Si2H6* dissociation to 2 SiH3* on Mo(110) pre-covered with 3.6 Br atoms/nm², surface cell area 1.12 nm² | harmonic transition-state theory on r2SCAN+rVV10//rev-vdW-DF2 (remark: the same calculation in rev-vdW-DF2 missed its lab check on clean surfaces' barriers; only an estimate, as no saddle converged; further bonds break past the saddle) | decadic logarithm of the reactive sticking coefficient at 300 °C in the absence of blocking by the layer: 0.0